amorphous In-Zn-O with In:Zn = 5:1, In atom (bonded to 5 O; 3.67 Å from the defect) at an O vacancy (charge +2; the missing O was bonded to 3 In; nearest metals In at 2.5 Å, In at 2.6 Å, In at 2.6 Å, In at 3.4 Å and In at 3.4 Å) | r2SCAN (remark: such values missed their lab check, which had only other elements; a learned potential made the glass) | ¹¹⁵In quadrupole coupling C_Q (eQV_zz/h): 168 MHz | asymmetry ηQ of the quadrupole coupling tensor: 0.37
amorphous multicomponent oxide with In, Ga and Zn cations in a mole ratio of 2:1:2, In atom (bonded to 5 O; 3.91 Å from the defect) at interstitial H (charge -1; as H on metal; nearest metals Zn at 1.7 Å, Zn at 1.7 Å, In at 3.2 Å, In at 3.2 Å and Zn at 3.5 Å) | HSE06 on r2SCAN geometries (remark: such values missed their lab check, which had only other elements; a learned potential made the glass; usually not the lowest form at this charge) | ¹¹⁵In quadrupole coupling C_Q (eQV_zz/h): 114 MHz